Simulation summary

HSE06 ΔSCF on r2SCAN+rVV10 geometries predicts that a surface Al atom (bonded to 3 N and F; 1.8 Å below the adsorbate-free surface's top heavy atom; Al-N 1.86 to 1.93 Å, Al-F 1.90 Å) beside intact adsorbed AlCl3 on (0001)-oriented AlN with three-quarters of a monolayer of fluorine atoms, referenced to the topmost aluminum layer (areal coverage of 1.00 per square nanometer) (remark: its lab check passed, but had no case like this; the slab has an unscreened polarization field; partly dissociated, with a bond stretched by over 18%; the slab's own field lowers the top's lines by roughly 0.55 eV against the substrate's; its calibration, in a metal, may not carry over; at best metastable, as a reacted form is lower; a bond of the surface opens) has an Al 2p3/2 core-level binding energy (CLBE, from the surface's pre-adsorption vacuum level, aligned to one measured peak) of 80.93 eV.